DFT results

[ωB97X-D3(BJ)] gaseous PO2, name: phosphorus dioxide: harmonic wavenumber of normal mode 1 of 3 in order of increasing frequency = 402 cm-1, harmonic wavenumber of normal mode 2 of 3 in order of increasing frequency = 1123 cm-1, harmonic wavenumber of normal mode 3 of 3 in order of increasing frequency = 1381 cm-1
[rev-vdW-DF2] α-cristobalite SiO2(101) with 4.9 Si-CH3 per nm², band of the symmetric C-H stretch of CH3 bonded to Si (8 modes per cell), 1.6 nm² cell (remark: such values missed their lab check in r2SCAN+rVV10): intensity-weighted mean harmonic frequency = 2947 cm-1
[rev-vdW-DF2] β-Si3N4(0001) covered with NH2 (6.0 nm⁻²) and NH (6.0 nm⁻²), band of the twist of NH2 bonded to Hf and Si (one mode per cell) at the reacting site after the step N-H* + Hf(NMe2)4 → N-Hf(NMe2)3* + HNMe2, 1.5 nm² cell (remark: such values missed their lab check in r2SCAN+rVV10; the product may have lower forms): harmonic vibrational frequency = 922 cm-1
[PBEsol] bare Ru(0001), band of the antisymmetric C-H stretch of CH3 bonded to N (2 modes per cell) at the reacting site before the step NMe2* + H* → HNMe2 (earlier: HNMe2 dissociates at a bond to H), 1.0 nm² cell (remark: such values missed their lab check in r2SCAN+rVV10): intensity-weighted mean harmonic frequency = 2973 cm-1
[RPBE at r2SCAN's lattice] 4H-SiC, P substituting for Si neighboring a native C interstitial, 4H polytype, charge -1, C1 but nearly Cs symmetry, local vibrational mode: the highest of 3, an asymmetric C-C-P stretch: harmonic frequency = 1383 cm-1
[PBEsol] clean Si0.25Ge0.75(001)-2×1, band of the Si-H stretch of SiH bonded to two Ge and Si (one mode per cell) at the reacting site after the step SiH4(g) → SiH3* + H* (at the two atoms of one dimer (bare Si and bare Si)), 2.5 nm² cell (remark: the product may have lower forms): harmonic vibrational frequency = 2082 cm-1
[PBEsol at r2SCAN's lattice] diamond cubic Si (space group Fd-3m, No. 227), substitutional B atom neighboring C in an interstitial position, charge +1, C3v symmetry, local vibrational mode: the 2nd highest of 2 (remark: the structure may be metastable in r2SCAN): harmonic vibrational frequency (64-site supercell, single k-point) = 601 cm-1
[r²SCAN] beta-Ga2O3 (space group C2/m, No. 12), Be substituting for Ga neighboring H in an interstitial position, charge +1, at a 4-fold site of Ga, C1 symmetry, local vibrational mode: the 2nd highest of 3, a bend or wag of H across its bond to O (remark: a nearby empty level may soften the modes too much): harmonic frequency = 1008 cm-1, harmonic frequency ω with an O atom 0.97 Å away from the defect's H labeled as ¹⁸O instead of ¹⁶O = 1006 cm-1
[PBEsol] diamond-cubic Ge (space group Fd-3m, No. 227), substitutional B atom neighboring a substitutional Sn atom, at the measured lattice, charge -1, C3v symmetry, local vibrational mode: the highest of 2, 2-fold degenerate: harmonic vibrational frequency (64-site supercell, single k-point) = 571 cm-1
[ωB97X-D3(BJ)] gaseous IrI2⁺, triplet, cation of: iridium diiodide (remark: a ground state's spin is unsure): harmonic wavenumber of normal mode 1 of 3 in order of increasing frequency = 59 cm-1, harmonic wavenumber of normal mode 2 of 3 in order of increasing frequency = 266 cm-1, harmonic wavenumber of normal mode 3 of 3 in order of increasing frequency = 275 cm-1
[HSE06 at r2SCAN's lattice] hafnon (HfSiO4), Ti substituting for Hf neighboring H in an interstitial position, charge +1, C1 symmetry, local vibrational mode: the 3rd highest of 4, a bend or wag of H across its bond to O, in a phonon gap (remark: its lab check passed, but had no case like this): harmonic frequency = 772 cm-1
[rev-vdW-DF2] diamond(111), with one H on each top C atom, band of the Mo-Cl stretch of Cl bonded to Mo (mixed with the skeletal bend at Mo bonded to C, Cl and two O; one mode per cell) at the reacting site after the step C-H* + MoO2Cl2 → C-MoO2Cl* + HCl, 0.9 nm² cell (remark: the product may have lower forms): harmonic vibrational frequency = 407 cm-1